DFT results

MgSnSi₂O₆ [R3] / PBEsol+D3(BJ) / hole mass (harmonic mean over directions) 1.257 m_e
Li₄Zn₂SiGeS₈ [C2] / DFT-LDA / hole mass (harmonic mean over directions) 0.661 m_e
Ge₅C₃ [I-42m] / GFN1-xTB (tight binding) / hole mass (harmonic mean over directions) 0.262 m_e / shear modulus (Hill average) 72.76 GPa / Young's modulus (Hill average) 182.2 GPa / elastic constant C11 197.6 GPa / elastic constant C12 84.37 GPa / elastic constant C13 85.36 GPa
WMo₂Se₄Te₂ [Cm] / r2SCAN+D3(BJ) / hole mass (harmonic mean over directions) 0.994 m_e
Y₃GaAl₃N₇ [Cm] / DFT (PBEsol) (remark: doubtful) / hole mass (harmonic mean over directions) 3.035 m_e
BaCaTi₂O₆ [Pmm2] / r2SCAN meta-GGA / hole mass (harmonic mean over directions) 1.270 m_e
Cd2Zn2TeS3 [Cm] / PBEsol+D3(BJ) / hole mass (harmonic mean over directions) 0.344 m_e
InGa₅P₂As₄ [Pm] / DFT (PBEsol) / hole mass (harmonic mean over directions) 0.095 m_e / shear modulus (Hill average) 42.16 GPa / Young's modulus (Hill average) 105.6 GPa / highest zone-centre vibration of the computed cell 350.5 cm⁻¹ / energy of mixing from In3PAs2 and Ga3PAs2 in the Pm structure 13.13 meV/atom / Poisson's ratio (Hill average) 0.253
Sc₂LiAgSe₄ [Ima2] / r2SCAN meta-GGA / hole mass (harmonic mean over directions) 0.592 m_e / energy of mixing from ScAgSe2 and ScLiSe2 in the P-421m structure 0.167 meV/atom
ScIn₄N₅ [I4/m] / r2SCAN meta-GGA / hole mass (harmonic mean over directions) 0.551 m_e
Ba₄SSe₃ [R-3m] / DFT (PBEsol) / hole mass (harmonic mean over directions) 0.490 m_e / shear modulus (Hill average) 23.50 GPa / Young's modulus (Hill average) 59.36 GPa / elastic constant C11 71.22 GPa / elastic constant C12 22.99 GPa
TlCdAsBr6 [P312] / r2SCAN meta-GGA / hole mass (harmonic mean over directions) 1.413 m_e
Al₈C₂S₃O₅ [P1] / r2SCAN meta-GGA / hole mass (harmonic mean over directions) 2.211 m_e / energy of mixing from Al4CO4 and Al4CS4 in the Cmc21 structure 98.86 meV/atom
Sc8Te3Se9 [C2] / r2SCAN meta-GGA / hole mass (harmonic mean over directions) 0.324 m_e / energy of mixing from Sc2Te3 and Sc2Se3 in the Fddd structure 17.21 meV/atom
TaOI2 [C2/m], sheet, 1 layer / HISS (remark: doubtful) / hole mass (harmonic mean over directions) 1.338 m_e
Ag₂HgGeTeS₃ [P1] / r2SCAN meta-GGA / hole mass (harmonic mean over directions) 0.333 m_e / energy of mixing from Ag2HgGeTe4 and Ag2HgGeS4 in the I-4 structure 15.89 meV/atom
CoTeBr [C2/m] / r2SCAN+rVV10 (remark: doubtful) / hole mass (harmonic mean over directions) 1.901 m_e
Cd8ZrTi3O16 [P2] / r2SCAN meta-GGA / hole mass (harmonic mean over directions) 1.500 m_e / median energy of the optical transitions 6.691 eV / energy of mixing from Cd2TiO4 and Cd2ZrO4 in the P4322 structure 3.581 meV/atom
NaH₃O₂ [Pbca], free-standing 2D crystal, 2 ML / HSE06+D3 (remark: doubtful) / hole mass (harmonic mean over directions) 6.471 m_e
Sc₄SeS₃Te₂ [Cm] / TM / hole mass (harmonic mean over directions) 0.488 m_e
BaTlSb [P6₃mc] / DFT (PBEsol) / hole mass (harmonic mean over directions) 0.422 m_e / shear modulus (Hill average) 16.37 GPa / Young's modulus (Hill average) 41.68 GPa / elastic constant C11 45.84 GPa / elastic constant C12 18.26 GPa
Mo₂SeTe₃ [Cm], free-standing 2D crystal, 1 monolayer / r2SCAN+rVV10 / hole mass (harmonic mean over directions) 0.666 m_e
SrZnOTe [Cmc2₁] / r2SCAN+rVV10 / hole mass (harmonic mean over directions) 0.371 m_e
RbIBr₂ [C2/m] / PBEsol+D3(BJ) (remark: doubtful) / hole mass (harmonic mean over directions) 1.316 m_e
SnGe2SiSe8 [P2] / DFT (PBEsol) / hole mass (harmonic mean over directions) 0.425 m_e / shear modulus (Hill average) 10.77 GPa / Young's modulus (Hill average) 26.85 GPa / Poisson's ratio (Hill average) 0.246 / longitudinal speed of sound in a polycrystal 2.624 km/s / transverse speed of sound in a polycrystal 1.522 km/s
Ga₂Al₃N₅ [C2/m] / DFT (PBEsol) (remark: doubtful) / hole mass (harmonic mean over directions) 0.693 m_e
Al₂SiS [I-42d] / DFT-LDA / hole mass (harmonic mean over directions) 0.587 m_e
PtTeSeS₃ [P-1] / r2SCAN meta-GGA (remark: doubtful: the gap is so narrow that the bands may be inverted) / hole mass (harmonic mean over directions) 0.692 m_e
Rb2HOCl [P21/m] / DFT (PBEsol) (remark: doubtful) / hole mass (harmonic mean over directions) 7.720 m_e
WO₂Cl₂ [Cc], free-standing 2D crystal, 1 monolayer / HSE12s (remark: doubtful) / hole mass (harmonic mean over directions) 1.549 m_e
GeSbTe [Pnna], free-standing 2D crystal, 2 ML / r2SCAN meta-GGA (remark: doubtful) / hole mass (harmonic mean over directions) 0.896 m_e
Hf₅SSe₈Te [Cm] / vdW-DF2 / hole mass (harmonic mean over directions) 0.264 m_e